{"compound": "hydroxylated (-111) face of monoclinic-phase HfO2 bearing 2.3 terminal and 2.3 bridging OH groups per square nanometer", "system": "C atom (in C12H15HfO; bonded to 3 C and Hf; one of 2 alike) of the adsorbed product of the step O-Hf(MeCp)2(OMe)* + H2O → O-Hf(MeCp)2(OH)* + MeOH (earlier: Hf(MeCp)2Me(OMe) binds at O-H and loses Me as CH4), coverage 0.76 per nm²", "method": "r2SCAN ΔSCF on r2SCAN+rVV10 geometries", "remark": "its lab check passed, but had no case like this; the product may have lower forms", "C 1s binding energy (referenced to the vacuum level of the adsorbate-free surface, calibrated to one measured line) [eV]": 289.88}
{"compound": "OH-terminated α-cristobalite SiO2(101) bearing 4.9 single Si–OH groups per square nanometer", "system": "C atom (in C4H9Cl2HfO; bonded to O and 3 C) of the adsorbed product of the step O-HfCl3* + tBuOH → O-HfCl2(OtBu)* + HCl (earlier: HfCl4 binds at O-H and loses Cl as HCl), coverage 0.61 per nm²", "method": "PBEsol ΔSCF on r2SCAN+rVV10 geometries", "remark": "its lab check passed, but had no case like this; the product may have lower forms", "C 1s binding energy (referenced to the vacuum level of the adsorbate-free surface, calibrated to one measured line) [eV]": 292.10}
{"compound": "bare Ru(0001)", "system": "C atom (bonded to H, O and 2 C) of intact adsorbed AlMe2(OiPr), coverage 0.99 per nm²", "method": "r2SCAN ΔSCF on r2SCAN+rVV10 geometries", "remark": "its lab check passed, but had no case like this; at best metastable, as a reacted form is lower", "C 1s binding energy (referenced to the Fermi level, calibrated to one measured line) [eV]": 286.12}